Calculated properties

According to r2SCAN with half a core hole, the O atom (of those within 4 Å) whose 1s level changes most at an O vacancy (charge +2) in low-density amorphous InGaZnO4 (5.53 g/cm³) (remark: such values missed their lab check; a learned potential made the glass; some sites include a lasting rearrangement of the glass) has a ⟨E_onset⟩ of the O K edge (mean of 3 sites coordinated to 2 In + 1 Ga + 1 Zn, σ_abs = 0.25 Mb, broadening 1 eV, aligned to exp. ZnO peak) of 531.38 eV, a ⟨E_onset⟩ of the O K edge (mean of 4 sites coordinated to 1 In + 1 Ga + 1 Zn, σ_abs = 0.25 Mb, broadening 1 eV, aligned to exp. ZnO peak) of 531.58 eV, a ⟨E_onset⟩ of the O K edge (mean of 4 sites coordinated to 1 In + 1 Ga + 2 Zn, σ_abs = 0.25 Mb, broadening 1 eV, aligned to exp. ZnO peak) of 531.93 eV, an E_centroid (O K-edge XAS, 528–548 eV, 1 eV broadening, calibrated to expt. ZnO peak, avg. of 33 sites) of 538.62 eV, a lowest O K-edge XAS centroid among 33 sites (528–548 eV window, 1 eV broadening, aligned to the experimental peak of ZnO) of 537.95 eV and a highest of 33 site-resolved oxygen K-edge absorption centroids (taken from 528 to 548 eV, spectra broadened by 1 eV and calibrated to the experimental ZnO peak) of 539.39 eV.

According to LAK with a full core hole on r2SCAN geometries, an O atom (neighbours Ga at 1.85 Å (which has 4 O), Ga at 1.88 Å (5 O), Ga at 1.93 Å (4 O); 2.61 Å from the defect) at an O vacancy (charge 0; the missing O was bonded to 2 Ga and 1 Zn; nearest metals Ga at 1.4 Å, Zn at 1.7 Å, Ga at 1.8 Å, Zn at 3.3 Å and Ga at 3.5 Å) in amorphous Ga-Zn mixed oxide with a molar Ga-to-Zn ratio of 2:1 (convolved with a 1 eV broadening function, energies calibrated on the observed peak of ZnO) (remark: such values missed their lab check; a learned potential made the glass) has a rising-edge energy at 0.25 Mb in the O K-edge absorption spectrum of 532.42 eV, an E_centroid (O K-edge XAS, 528–548 eV) of 538.96 eV, an energy of the 1st of 3 peaks in the oxygen K-edge X-ray absorption spectrum of 534.6 eV, an energy position of oxygen K-edge XANES peak 2 of 3 of 537.1 eV and a position of the 3rd of 3 oxygen K-edge X-ray absorption peaks of 541.5 eV.

At the LAK with a full core hole on r2SCAN geometries level, an O atom (neighbours In at 2.11 Å (which has 5 O), In at 2.15 Å (6 O), In at 2.22 Å (6 O), In at 2.40 Å (6 O)) in amorphous 3:2:1 indium-gallium-zinc oxide (quenched structure 7, no defects, broadening of 1 eV, energy axis shifted so the ZnO peak matches experiment) (remark: such values missed their lab check; a learned potential made the glass) shows a rising-edge energy at 0.25 Mb in the O K-edge absorption spectrum of 531.32 eV, an E_centroid (O K-edge XAS, 528–548 eV) of 538.31 eV, an energy of the 1st of 3 peaks in the oxygen K-edge X-ray absorption spectrum of 533.6 eV, an energy position of oxygen K-edge XANES peak 2 of 3 of 537.4 eV and a position of the 3rd of 3 oxygen K-edge X-ray absorption peaks of 543.5 eV.